DFT results

Sr6YRhB6O18 (R-3), at 300 kelvin
functional: r²SCAN
phonon thermal conductivity along the a axis: 2.0 W m-1 K-1
κ_L along b: 2.0 W m-1 K-1
lattice part of the thermal conductivity along c: 2.4 W m-1 K-1

InSiTe3 (P-31m), at 600 kelvin
functional: r2SCAN+rVV10
phonon thermal conductivity along the a axis: 1.2 W m-1 K-1
κ_L along b: 1.2 W m-1 K-1
lattice part of the thermal conductivity along c: 0.47 W m-1 K-1

P2S7 (P-1), at 300 kelvin
functional: r2SCAN+rVV10
lattice thermal conductivity κ_L: 1.3 W m-1 K-1
isotopically pure lattice thermal conductivity: 1.3 W m-1 K-1
lattice contribution to the thermal conductivity with 100 nm grains: 1.1 W m-1 K-1
phonon thermal diffusivity: 0.87 mm²/s
constant-volume heat capacity: 1.45 MJ/(m³ K)
specific-heat-weighted anharmonic phonon linewidth in percent of frequency: 1.7

RhYbSr3O6 (R-3c), at 300 kelvin
functional: r²SCAN
lattice thermal conductivity κ_L: 5.3 W m-1 K-1
isotopically pure lattice thermal conductivity: 5.3 W m-1 K-1
lattice contribution to the thermal conductivity with 100 nm grains: 3.7 W m-1 K-1
phonon thermal diffusivity: 2.1 mm²/s
constant-volume heat capacity: 2.46 MJ/(m³ K)
specific-heat-weighted anharmonic phonon linewidth in percent of frequency: 1.7

yttrium oxyselenide (P-3m1), at 600 kelvin
functional: r²SCAN
phonon thermal conductivity along the a axis: 7.3 W m-1 K-1
κ_L along b: 7.3 W m-1 K-1
lattice part of the thermal conductivity along c: 6.4 W m-1 K-1

A-type Pr2O3 (P-3m1), at 300 K
functional: r²SCAN
lattice thermal conductivity κ_L: 5.2 W m-1 K-1
isotopically pure lattice thermal conductivity: 5.2 W m-1 K-1
lattice contribution to the thermal conductivity with 100 nm grains: 3.8 W m-1 K-1
phonon thermal diffusivity: 2.4 mm²/s
constant-volume heat capacity: 2.18 MJ/(m³ K)
specific-heat-weighted anharmonic phonon linewidth in percent of frequency: 3.1

yttrium oxide carbodiimide (P-3m1), at 600 kelvin
functional: r²SCAN
lattice thermal conductivity κ_L: 4.5 W m-1 K-1
isotopically pure lattice thermal conductivity: 4.5 W m-1 K-1
lattice contribution to the thermal conductivity with 100 nm grains: 3.8 W m-1 K-1
phonon thermal diffusivity: 1.7 mm²/s
constant-volume heat capacity: 2.61 MJ/(m³ K)
specific-heat-weighted anharmonic phonon linewidth in percent of frequency: 6.0

PuSr2NaO6 (P21/c), at 600 kelvin
functional: r²SCAN
lattice thermal conductivity κ_L: 1.3 W m-1 K-1
isotopically pure lattice thermal conductivity: 1.3 W m-1 K-1
lattice contribution to the thermal conductivity with 100 nm grains: 1.2 W m-1 K-1
phonon thermal diffusivity: 0.49 mm²/s
constant-volume heat capacity: 2.68 MJ/(m³ K)
specific-heat-weighted anharmonic phonon linewidth in percent of frequency: 7.9